{"formula": "Al2SbAs", "sg": "P-4m2", "case": "3 + 3 superlattice", "xc": "DFT-PBEsol", "formation energy [eV per atom]": -0.25}
{"formula": "Sr3CaO4", "sg": "Pm-3m", "xc": "OFR2", "formation energy [eV per atom]": -2.84}
{"formula": "CaTl2Br4", "sg": "C2/m", "xc": "DFT-PBEsol", "average high-frequency dielectric constant": 4.248, "orientationally averaged refractive index in the long-wavelength limit": 2.061}
{"formula": "Ti-In compound TiIn₃", "sg": "I4/mmm", "xc": "WC", "average volume per atom [Å3/atom]": 20.5}
{"formula": "Cu₃K₂RbAsP", "sg": "R3m", "xc": "MACE-MPA-0 (machine-learned potential)", "average volume per atom [Å3/atom]": 25.4}
{"formula": "Al₂Ag₂Se₃S", "sg": "C2", "xc": "DFT-HSE06", "average volume per atom [Å3/atom]": 23.9}
{"formula": "Lu₃MoO₆ (lutetium molybdenum oxide)", "sg": "R-3", "xc": "PET-OMat-S (machine-learned potential)", "incompressibility [GPa]": 158}
{"formula": "Ag2LaZn3", "sg": "P6/mmm", "xc": "DFT-PBEsol", "incompressibility [GPa]": 90}